Calculations on the intermediate in the aqueous cleavage of the Si-Si bond of SiH2(SiH3)-SiH3 (a cluster model of silicon) by NH3 (3 further explicit waters, etchant at 1 mol/L, direct path with no adduct; at this point: with the bond broken and a new group on the center) with B3LYP-D4/C-PCM yield a Si–Si distance to the leaving group of 3.987 angstrom, an internuclear separation R(Si–N) of the new bond of 1.837 angstrom and an angle subtended at the central atom by the added group and the leaving group of 93 deg.

Calculations on the oxidative addition reaction RhCl(CO)₂ + Si₂H₆ → Rh(SiH₃)₂Cl(CO)₂ in the gas phase with ωB97X-D3(BJ) yield a Si–Si distance of the broken bond in the product of 2.83 angstrom, a bond order (Mayer) of the cleaved silicon–silicon bond in the reaction product of 0.17, a distance between the newly bonded Rh and Si atoms in the product of 2.33 angstrom, a Mayer bond order (MBO) of the newly formed Rh–Si bond in the product of 0.90 and a Hirshfeld charge at the Rh center of the product of 0.18 e.

With ωB97X-D3(BJ), we obtain for the Ru(CH₂CHCHCH₂)(CO)₂···Si₂H₆ precursor complex on the gas-phase oxidative-addition pathway to Ru(CH₂CHCHCH₂)(SiH₃)₂(CO)₂ (2S+1 = 1) a d(Si–Si) of the breaking bond of 2.33 angstrom, a Mayer bond order of the silicon–silicon bond that breaks during the reaction of 0.93, an internuclear distance R(Ru–Si) for the shorter bond formed on going from reactants to products of 2.42 angstrom, a bond order from Mayer analysis of the shorter Ru–Si bond formed on going from reactants to products of 0.68, a bond distance d_Ru–Si of the longer bond created by the reaction of 3.82 angstrom and a MBO of the longer Ru–Si bond formed by the reaction of 0.03.

Calculations on the first intermediate in the aqueous cleavage of the Si-Si bond of Si(OH)3-SiH3 (a cluster model of silicon) by water (1 further explicit water, in pure water, associative path; at this point: adduct) with B3LYP-D4/C-PCM yield a Si–Si distance to the leaving group of 2.420 angstrom.

With B3LYP-D4/C-PCM, we obtain for the transition state in the aqueous oxidation of the Si-Si bond of SiH-Si at a corner of a ten-atom cage cut from silicon and capped with H, as on a (111) face (a cluster model of silicon) by peracetic acid (3 further explicit waters, etchant at 1 mol/L, one-step oxidation; at this point: 2 Si-O bonds form, Si-Si breaks, O-O breaks and H transfer) a Si–Si distance to the leaving group of 2.457 angstrom, a magnitude of the imaginary vibrational frequency of 508 cm^-1, a Si···O distance for the bond being formed of 2.549 angstrom and a ∠(incoming group···central atom–leaving group) of 43 deg.

Calculations on the first transition state in the aqueous oxidation of the Si-Si bond of SiH2(OH)-SiH2OH (a cluster model of silicon) by H2O2 (3 further explicit waters, etchant at 1 mol/L, multistep oxidation; at this point: Si-O forms and 3 H transfers) with B3LYP-D4/C-PCM yield a Si–Si distance to the leaving group of 2.362 angstrom, a magnitude of the imaginary vibrational frequency of 500 cm^-1, a Si···O distance for the bond being formed of 1.882 angstrom and a ∠(incoming group···central atom–leaving group) of 92 deg.

Calculations on the first transition state in the aqueous oxidation of the Si-Si bond of SiH2(OH)-SiH2BH3⁻ (a cluster model of boron-doped silicon) by HO2⁻ (3 further explicit waters, etchant at 1 mol/L, multistep oxidation; at this point: Si-O forms) with B3LYP-D4/C-PCM (remark: continuum solvation is poor at so high a charge) yield a Si–Si distance to the leaving group of 2.352 angstrom, a magnitude of the imaginary vibrational frequency of 55 cm^-1, a Si···O distance for the bond being formed of 2.252 angstrom and a ∠(incoming group···central atom–leaving group) of 85 deg.

With B3LYP-D4/C-PCM, we obtain for the first intermediate in the aqueous cleavage of the Si-Si bond of Si(GeH3)(SiH3)(OH)-SiH3 (a cluster model of SiGe) by HF2⁻ (3 further explicit waters, etchant at 1 mol/L, associative path; at this point: adduct) a Si–Si distance to the leaving group of 2.350 angstrom, an internuclear separation R(Si–F) of the new bond of 1.819 angstrom and an angle subtended at the central atom by the added group and the leaving group of 92 deg.

Calculations on the first intermediate in the aqueous cleavage of the Si-Si bond of SiH2(OH)-SiH2OH (a cluster model of silicon) by F⁻ (3 further explicit waters, etchant at 1 mol/L, associative path; at this point: adduct) with B3LYP-D4/C-PCM yield a Si–Si distance to the leaving group of 2.353 angstrom, an internuclear separation R(Si–F) of the new bond of 1.822 angstrom and an angle subtended at the central atom by the added group and the leaving group of 83 deg.

Calculations on the gas-phase silylation Si(CH3)3(N(CH3)2) + SiH4 → CH3Si(CH3)2SiH3 + HN(CH3)2 with ωB97X-D3(BJ) yield a Si-Si distance (new bond in the first product) of 2.33 Å, a Si-Si Mayer bond order (new bond in the first product) of 0.93, a partial charge on the reaction-site silicon of the first product (Hirshfeld) of 0.29 e, a distance between the newly bonded H and N atoms in the second product of 1.01 angstrom and a BO_Mayer(H–N) of the new bond in product 2 of 0.98.

With B3LYP-D4/C-PCM, we obtain for aqueous Si(GeH3)(SiH3)(OH)-SiH3 (before any attack on the bond shown by the dash) a Si–Si distance to the leaving group of 2.345 angstrom.

Calculations on the intermediate in the aqueous cleavage of the Si-Si bond of SiH2(OH)-SiH2PH2 (a cluster model of phosphorus-doped silicon) by water (3 further explicit waters, in pure water, direct path with no adduct; at this point: with the bond broken and a new group on the center) with B3LYP-D4/C-PCM yield a Si–Si distance to the leaving group of 4.181 angstrom.

Calculations on the second transition state in the aqueous cleavage of the Si-Si bond of SiH2(OH)-Si(SiH3)2GeH3 (a cluster model of SiGe) by HF (3 further explicit waters, etchant at 1 mol/L, associative path; at this point: Si-Si breaks) with B3LYP-D4/C-PCM yield a Si–Si distance to the leaving group of 3.418 angstrom and a magnitude of the imaginary vibrational frequency of 50 cm^-1.

With B3LYP-D4/C-PCM, we obtain for the fourth transition state in the aqueous cleavage of the Si-Si bond of SiH-Si across the dimer of a nine-atom cage cut from Si(100) and capped with H (a cluster model of silicon) by F⁻ (3 further explicit waters, etchant at 1 mol/L, associative path; at this point: H transfer) a Si–Si distance to the leaving group of 4.298 angstrom and a magnitude of the imaginary vibrational frequency of 994 cm^-1.

Calculations on the first intermediate in the aqueous cleavage of the Si-Si bond of SiH(SiH3)F-SiH3 (a cluster model of silicon) by OH⁻ (3 further explicit waters, etchant at 1 mol/L, associative path; at this point: adduct) with B3LYP-D4/C-PCM yield a Si–Si distance to the leaving group of 2.352 angstrom, an internuclear separation R(Si–O) of the new bond of 1.806 angstrom and an angle subtended at the central atom by the added group and the leaving group of 98 deg.

Calculations on the third transition state in the aqueous cleavage of the Si-Si bond of SiF-Si at a corner of a ten-atom cage cut from silicon and capped with H, as on a (111) face (a cluster model of silicon) by HF (3 further explicit waters, etchant at 1 mol/L, associative path; at this point: H transfer) with B3LYP-D4/C-PCM yield a Si–Si distance to the leaving group of 3.804 angstrom and a magnitude of the imaginary vibrational frequency of 108 cm^-1.

With B3LYP-D4/C-PCM, we obtain for the intermediate in the aqueous cleavage of the Si-Si bond of SiF-Si across the dimer of a nine-atom cage cut from Si(100) and capped with H (a cluster model of silicon) by water (3 further explicit waters, in pure water, direct path with no adduct; at this point: with the bond broken and a new group on the center) a Si–Si distance to the leaving group of 4.031 angstrom, an internuclear separation R(Si–O) of the new bond of 1.668 angstrom and an angle subtended at the central atom by the added group and the leaving group of 52 deg.

With B3LYP-D4/C-PCM, we obtain for the first intermediate in the aqueous cleavage of the Si-Si bond of Si(SiH3)2(OH)-SiH3 (a cluster model of silicon) by F⁻ (1 further explicit water, etchant at 1 mol/L, associative path; at this point: adduct) a Si–Si distance to the leaving group of 2.341 angstrom, an internuclear separation R(Si–F) of the new bond of 2.323 angstrom and an angle subtended at the central atom by the added group and the leaving group of 75 deg.

With B3LYP-D4/C-PCM, we obtain for the first transition state in the aqueous cleavage of the Si-Si bond of SiH3-SiH3 (a cluster model of silicon) by F⁻ (3 further explicit waters, etchant at 1 mol/L, associative path; at this point: Si-F forms) a Si–Si distance to the leaving group of 2.345 angstrom, a magnitude of the imaginary vibrational frequency of 57 cm^-1, a Si···F distance for the bond being formed of 2.101 angstrom and a ∠(incoming group···central atom–leaving group) of 80 deg.

Calculations on the transition state of the gas-phase oxidative addition MoCp2 + Si2H6 → Mo(SiH3)2Cp2 (S = 1 pathway) with ωB97X-D3(BJ) yield an interatomic distance of the Si–Si bond undergoing cleavage of 2.40 angstrom, a MBO(Si–Si) for the bond being broken of 0.77, a Mo-Si distance (shorter forming bond) of 2.74 Å, a Mo-Si Mayer bond order (shorter forming bond) of 0.44, a Mo-Si distance (longer forming bond) of 3.10 Å and a Mo-Si Mayer bond order (longer forming bond) of 0.23.

With B3LYP-D4/C-PCM, we obtain for the second transition state in the aqueous cleavage of the Si-Si bond of Si(SiH3)F2-SiH3 (a cluster model of silicon) by water (helped by ethylenediamine) (3 further explicit waters, etchant at 1 mol/L, associative path; at this point: H transfer) a Si–Si distance to the leaving group of 2.354 angstrom and a magnitude of the imaginary vibrational frequency of 854 cm^-1.

With B3LYP-D4/C-PCM, we obtain for the intermediate in the aqueous cleavage of the Si-Si bond of SiF-Si under the dimer of a nine-atom cage cut from Si(100) and capped with H (a cluster model of silicon) by HF (3 further explicit waters, etchant at 1 mol/L, associative path; at this point: adduct) a Si–Si distance to the leaving group of 2.446 angstrom.

Calculations on the Si-Si pair (Si on Cu's site) in Cu (Fm-3m) (108-site supercell) with DFT (r2SCAN) yield a pair separation r(Si–Si) for the most stable structure identified of 5.08 angstrom.

Calculations on the silyl-transfer reaction SiH₃N(CH₃)₂ + SiH₂Cl₂ → SiH₃SiHCl₂ + HN(CH₃)₂ in the gas phase with ωB97X-D3(BJ) yield a Si-Si distance (new bond in the first product) of 2.32 Å, a Si-Si Mayer bond order (new bond in the first product) of 0.93, a partial charge on the reaction-site silicon of the first product (Hirshfeld) of 0.21 e, a distance between the newly bonded H and N atoms in the second product of 1.01 angstrom and a BO_Mayer(H–N) of the new bond in product 2 of 0.98.

Calculations on the second intermediate in the aqueous cleavage of the Si-Si bond of Si(SiH3)F2-SiH3 (a cluster model of silicon) by H2F3⁻ (3 further explicit waters, etchant at 1 mol/L, associative path; at this point: with the bond broken and a new group on the center) with B3LYP-D4/C-PCM yield a Si–Si distance to the leaving group of 4.219 angstrom.

With B3LYP-D4/C-PCM, we obtain for the third transition state in the aqueous cleavage of the Si-Si bond of Si(SiH3)2(OH)-SiH3 (a cluster model of silicon) by water (6 further explicit waters, in pure water, associative path; at this point: H transfer) a Si–Si distance to the leaving group of 4.058 angstrom and a magnitude of the imaginary vibrational frequency of 958 cm^-1.

With B3LYP-D4/C-PCM, we obtain for the first transition state in the aqueous cleavage of the Si-Si bond of Si(SiH3)2(OH)-SiH3 (a cluster model of silicon) by H2F3⁻ (3 further explicit waters, etchant at 1 mol/L, associative path; at this point: Si-F forms and 2 H transfers) a Si–Si distance to the leaving group of 2.343 angstrom, a magnitude of the imaginary vibrational frequency of 126 cm^-1, a Si···F distance for the bond being formed of 2.212 angstrom and a ∠(incoming group···central atom–leaving group) of 77 deg.

With B3LYP-D4/C-PCM, we obtain for the first intermediate in the aqueous cleavage of the Si-Si bond of SiH2(SiH3)-SiH3 (a cluster model of silicon) by water (helped by ethylenediamine) (3 further explicit waters, etchant at 1 mol/L, associative path; at this point: adduct) a Si–Si distance to the leaving group of 2.350 angstrom, an internuclear separation R(Si–O) of the new bond of 1.890 angstrom and an angle subtended at the central atom by the added group and the leaving group of 96 deg.

Calculations on the third transition state in the aqueous cleavage of the Si-Si bond of SiH2(OH)-SiH2SiH3 (a cluster model of silicon) by HF (3 further explicit waters, etchant at 1 mol/L, associative path; at this point: H transfer) with B3LYP-D4/C-PCM yield a Si–Si distance to the leaving group of 4.104 angstrom and a magnitude of the imaginary vibrational frequency of 701 cm^-1.

Calculations on the second transition state in the aqueous cleavage of the Si-Si bond of Si(SiH3)2(OH)-SiH3 (a cluster model of silicon) by OH⁻ with N(CH3)4⁺ (3 further explicit waters, etchant at 1 mol/L, its parts already together, associative path; at this point: Si-Si breaks) with B3LYP-D4/C-PCM yield a Si–Si distance to the leaving group of 3.709 angstrom and a magnitude of the imaginary vibrational frequency of 42 cm^-1.

With B3LYP-D4/C-PCM, we obtain for the third transition state in the aqueous cleavage of the Si-Si bond of Si(SiH3)2(OH)-SiH3 (a cluster model of silicon) by F⁻ (6 further explicit waters, etchant at 1 mol/L, associative path; at this point: H transfer) a Si–Si distance to the leaving group of 4.103 angstrom and a magnitude of the imaginary vibrational frequency of 475 cm^-1.

With B3LYP-D4/C-PCM, we obtain for the second intermediate in the aqueous oxidation of the Si-Si bond of SiF3-SiH3 (a cluster model of silicon) by HO2⁻ (3 further explicit waters, etchant at 1 mol/L, multistep oxidation; at this point: adduct) a Si–Si distance to the leaving group of 2.346 angstrom, an internuclear separation R(Si–O) of the new bond of 1.674 angstrom and an angle subtended at the central atom by the added group and the leaving group of 122 deg.